Within DFT (PBEsol), TaTi2Sb (1 1 0) (space group P4/mmm) (4.9 Å thick film) is found to have a WF of 4.40 eV. Within DFT (PBEsol), VBaS3 (1 1 0) (space group C222_1) (17.2 Å thick film) is found to have a WF of 3.45 eV. A neutral vacancy on the Te sublattice (site 6 of 8) in a sheet of PdTiZr2Te8 (36 atoms per supercell) was studied in DFT-LDA (remark: doubtful), where its WF equals 4.95 eV. Within MS0, Pd6Fe2V (0 1 0) (space group Fmmm) (11.2 Å thick film) (remark: doubtful) is found to have a WF of 4.52 eV. FePdOTe (1 0 1) (space group P4/nmm) (3.5 Å thick film) was studied in DFT (PBEsol) (remark: doubtful: the cells may differ in a second way, such as a distortion that only some of them made, so their differences needn't come from the stated change), where its WF equals 4.78 eV. Within HSE12s, the (010) surface of YC (space group C2/m) (3.5 Å film) is found to have a WF of 2.63 eV. Within HSEsol, a (10-11) slab of Bi3SnAu3 (approximately 14 Å thick, indexed in the unit cell of the ordered structure) is found to have a WF of 4.14 eV. Within DFT (PBEsol), a (001) film of ScHfAg (about 12 Å thick ({001} on the underlying tetragonal axes)) is found to have a WF of 3.81 eV. Within r2SCAN meta-GGA, the (10-10) surface of Sc4Au3Sn (space group R-3m) (6.9 Å film) is found to have a WF of 3.51 eV. Within DFT (PBEsol), CoVGe (1 0 0) (space group Pnma) (6.0 Å thick film) is found to have a WF of 3.71 eV. Y3Sb2Se (11-20) (space group P-3m1) (4.2 Å thick film) was studied in HISS+SOC, where its WF equals 3.19 eV. Within DFT (PBEsol), Ra2Si (1 1 1) (space group Fm-3m) (9.3 Å thick film) (remark: doubtful) is found to have a WF of 2.00 eV. In2Pt4LaCa (11-20) (space group P-6m2) (4.6 Å thick film) was studied in r2SCAN meta-GGA, where its WF equals 3.53 eV. Within DFT (PBEsol), a (0001) slab of Al2Ti6O (roughly 9 angstroms thick, using the ordered phase's crystallographic axes, outermost titanium atoms replaced by hafnium) is found to have a WF of 4.39 eV. Within mTASK, GaIn2Zr (1 0 0) (space group I4/mmm) (6.1 Å thick film) (remark: doubtful: the run may have ended in a false, metastable or unconverged electronic or spin state) is found to have a WF of 3.70 eV. Within HSE06 hybrid DFT, a (110) slab of AgMg3Sr4 (roughly 11 angstroms thick, using the ordered phase's crystallographic axes, outermost strontium atoms replaced by calcium) is found to have a WF of 2.82 eV. Within SCAN+rVV10, AuPtLaSi2 (1 0 0) (space group P4/nmm) (12.9 Å thick film) is found to have a WF of 4.24 eV. Within EV93, AlZnCa (1 0 0) (space group Imm2) (4.5 Å thick film) is found to have a WF of 3.02 eV. A (10-11) film of MgB2 (about 11 Å thick, with Al for the outermost Mg) was studied in MS1, where its WF equals 4.25 eV. Within DFT (PBEsol), In2Zr (0 0 1) (space group I4_1/amd) (13.6 Å thick film) is found to have a WF of 3.89 eV. The (010) surface of WSi2C3 (space group Imm2) (19.1 Å film) was studied in HISS, where its WF equals 5.48 eV. Pd4Cr (1 1 0) (space group I4/m) (8.6 Å thick film) was studied in HSE06 hybrid DFT (remark: not the ground state), where its WF equals 4.82 eV. Within DFT (PBEsol), Al2CeGe2 (11-20) (space group P-3m1) (8.5 Å thick film) is found to have a WF of 3.80 eV. Within DFT (PBEsol), AlMnB (0 1 0) (space group C2/m) (7.3 Å thick film) is found to have a WF of 4.55 eV. Ni4HfMg3 (1 1 0) (space group P4/mmm) (10.9 Å thick film) was studied in DFT (PBEsol), where its WF equals 4.11 eV. A (001) slab of AuYSi (roughly 12 angstroms thick, using the ordered phase's crystallographic axes, outermost yttrium atoms replaced by neodymium) was studied in DFT (PBEsol), where its WF equals 2.71 eV. Within DFT (PBEsol), a (001) slab of RhNb (approximately 11 Å thick) is found to have a WF of 4.40 eV. Within optB88-vdW, a (0001) slab of AgPd2Sc4 (roughly 15 angstroms thick, using the ordered phase's crystallographic axes, outermost scandium atoms replaced by lutetium) is found to have a WF of 2.53 eV. Bi2Ti (1 0 1) (space group I4/mcm) (4.5 Å thick film) was studied in HSE06 hybrid DFT, where its WF equals 4.18 eV. Al6CoRh2Ru3 (0 0 1) (space group Immm) (18.8 Å thick film) was studied in r²SCAN+rVV10, where its WF equals 4.81 eV. Within HSE06 hybrid DFT, Ga4Ba9 (0 0 1) (space group I4/m) (8.4 Å thick film) is found to have a WF of 2.40 eV. The (010) surface of TaMoSi (space group Ima2) (12.0 Å film) was studied in DFT (PBEsol), where its WF equals 3.99 eV.